At the DFT (r2SCAN) level, NiPt2Sc (I4/mmm) shows a real part of the relative permittivity at 633 nm of 4.8 and an optical dielectric constant (imaginary part, 633 nm) of 23.
According to DFT (r2SCAN), MnSbZn (P21/m) has a 5p orbital population per Sb atom (occupied states) of 4.2 and an occupied Sb 5p band center relative to the Fermi level of -3.58 eV.
At the DFT (r2SCAN) level, CoRu3Zr4 (P4/mmm) shows an average interband contribution to Im(ε) in the 800–2500 nm range of 26.
According to DFT (r2SCAN), Ca2O6SbSc (C2/m) has an average QTAIM atomic volume of Ca of 12.0 Å³, an average QTAIM atomic volume of Sc of 8.1 Å³, an average QTAIM atomic volume of Sb of 8.6 Å³ and an average QTAIM atomic volume of O of 13.7 Å³.